At the HSE06 ΔSCF on r2SCAN geometries level, substitutional titanium on the silicon site neighboring substitutional phosphorus on the silicon site in beta-silicon nitride (charge +1, atom: N with 1 P at 1.62 Å, 1 Si at 1.75 Å and 1 Ti at 1.94 Å, 1.6 Å from the defect) (remark: such values missed their lab check) shows a N 1s core-level shift relative to the same site in the perfect crystal of 0.71 eV and a N 1s binding energy minus its site-averaged value in the defect-free lattice of 0.81 eV.